DFT results

| Compound | Symmetry | Theory | Remark | Energy of mixing ΔE_mix (reference states: La2AuAg3 and La2AuZn3, both in space group Pmm2) [meV/atom] |
|---|---|---|---|---|
| La4Au2Zn3Ag3 | Fmm2 | rMS-RPBEl | doubtful: it includes the strain energy of another functional's geometry | -17.97 |